DFT results

polar o-phase ZrO₂ with Si replacing 12.5% of the cations plane by plane, in adjacent cation planes normal to its a axis (Zr₂₈Si₄O₆₄ supercell, cell shape and volume relaxed to zero stress) was studied in LDA, where its average clamped static dielectric constant equals 28.3, its ε_a at fixed strain (static, long axis) equals 20.4, its clamped static relative permittivity along b equals 27.7 and its static dielectric constant along the polar c axis at fixed strain equals 36.7. Within HISS + transition-state theory with a kT/h prefactor, an As_2O≡Ga• centre near the interface of Al₂O₃ on cation-terminated In₀.₅Ga₀.₅As(001) (0.5 Å into the In0.5Ga0.5As from interface 2, the lower cation-terminated (001) face of In0.5Ga0.5As against Al2O3, total charge 0, reaction: Ga-H → bare Ga + H in a nearby bond) (remark: one path at one site in one model; the bonds that change differ from those named; the products have a lower arrangement; not checked against measurements) is found to have a zero-point-corrected log10 of the reverse reaction rate in s⁻¹ at 125 °C of 8.6 and a zero-point-corrected log10 of the reverse reaction rate in s⁻¹ at 400 °C of 10.6. Within r2SCAN+rVV10, the ligand transfer Cl* + Al(CH3)3 → CH3* + AlCl(CH3)2, which hands CH3 to a top Hf atom (originally bonded to 4 O and 3 Cl) on chlorine-terminated m-HfO₂(-111) with a Cl surface density of 9.2 nm⁻² (surface area of 1.31 nm² per cell) (remark: includes the strain of a crowded layer) is found to have an interatomic C-Hf distance in the activated complex (bond made by the reaction) of 2.37 Å, an interatomic Al-Cl distance in the activated complex (bond made by the reaction) of 2.27 Å, an aluminum-carbon distance in the transition-state geometry, for the bond that breaks of 2.23 Å, a Cl-Hf distance at the transition state, a bond that the reaction breaks, shorter of two of 3.13 Å, a Cl-Hf distance at the transition state, a bond that the reaction breaks, longer of two of 3.68 Å and a lower bound on the magnitude of the transition-state imaginary frequency of 49 cm⁻¹. Within HSE06 on r2SCAN geometries, an O atom (neighbours Ga at 1.91 Å (which has 4 O), Zn at 1.92 Å (4 O), Ga at 1.94 Å (4 O), Zn at 2.43 Å (4 O); 2.71 Å from the defect) at an O vacancy (charge +2; the missing O was bonded to 2 In and 2 Zn; nearest metals In at 2.0 Å, Zn at 2.2 Å, Zn at 2.3 Å, Ga at 3.4 Å and Ga at 3.8 Å) in a-InGaZnO₄ at a low density of 5.24 g/cm³ (remark: such values missed their lab check; a learned potential made the glass; includes a lasting rearrangement of the glass) is found to have a ¹⁷O quadrupole coupling constant (C_Q) of 3.99 MHz and a η_Q of 0.06. Within rev-vdW-DF2, HBr(a) + O(a) → OH(a) + Br(a) on Mo(110) is found to have a breaking Br-H bond distance at the TS of 1.51 Å, a transition-state H–O distance for the bond being formed of 1.94 Å, an imaginary frequency of the transition state (magnitude, rigid slab) of 92 cm⁻¹, a net atomic Bader charges summed over the adsorbate in the transition state of -1.11 e and a zero-point energy correction to the forward activation energy of 0.00 eV. Within r2SCAN+rVV10 with HSE06 band edges, Sb substituting for W in 2H-WS₂ in P6₃/mmc (at the chemical-potential limit giving the lowest formation energy, Δμ(Sb) = -0.79 eV, Δμ(W) = -2.74 eV (elemental references)) (remark: not converged with the cell's size; not checked against measurements) is found to have an E_form at the VBM (q = +1) of 4.02 eV. the combined attack of HF and H₃O⁺ on a Sc(OH)F(H₂O)-OSc(OH)₂(H₂O) cluster representing Sc₂O₃ with Sc–O bond rupture in aqueous medium (extra explicit H2O: 3, etchant: 1 mol/L, preassociated, pathway: metal binds incoming ligand first) was studied in LC-ωPBE-D3(BJ)/SMD//B3LYP-D4 (remark: this method missed its lab check; the change with temperature is unreliable; the metal has fewer neighbors than in many solids, so may react far more easily than its film; the metal may hold too few waters; ωB97M-V's barriers on metals are below measured ones; forms with a further bridge, which can be much lower, were left out), where its log10 of the Eyring rate constant per bond (s⁻¹) at 80 °C and 1 M preassociated etchant equals 5.8. gaseous IrCl(OH) (name: chloro(hydroxo)iridium) was studied in ωB97M-V without VV10//ωB97X-D3(BJ) (remark: not checked against measurements), where its rotationally averaged electronic polarisability in the static limit equals 8.71 Å³. Nᵢ diffusion in Ru in P6₃/mmc was studied in r²SCAN (remark: this method missed its lab check on diffusivities), where its migration barrier for 3D diffusion without ZPE correction equals 1.21 eV and its 3D migration energy barrier E_m with zero-point correction equals 1.21 eV. the gas-phase reaction Pb(OiPr)2 → Pb(OH)(OiPr) + propene was studied in PBE0-D3(BJ) (remark: not checked against measurements), where its enthalpy of reaction at 298 K equals 66.9 kJ/mol and its ΔS_rxn at 298 K and 1 bar equals 179 J/(mol K). the gas-phase ion-pair formation e⁻ + ZrF4(thf) → ZrF4⁻ + THF⁺ + e⁻ (thf: tetrahydrofuran) was studied in ωB97M-V//ωB97X-D3(BJ) (remark: not checked against measurements), where its thermochemical threshold E_th(0 K) equals 9.67 eV. Cl substituting for Ru in RuAl in Pm-3m was studied in RPBE + defect scattering theory (remark: not checked against measurements), where its residual resistivity per atomic percent in the dilute limit equals 12.6 μΩ cm per at.%.